formula; symmetry; case; theory; result; experiment
VPbF6; P-1, no. 2; -; the RPA on formation and cohesion (on r²SCAN's orbitals); formation energy by the RPA -2.71 eV per atom; -
BaO; P63/mmc, no. 194; -; r²SCAN+rVV10; "shear modulus 13 GPa; Young's modulus 37 GPa"; BaO (rock salt, Fm-3m): shear modulus 36.79 GPa (296 K, adiabatic, Hill average of single-crystal constants, ultrasonic pulse)
Ag3AsSe4; Pmn21, no. 31; (010) slab; r2SCAN; surface energy 0.14 J/m2; -
InCs6As3; P21/m, no. 11; -; HSE06; calculated band gap 1.40 eV; -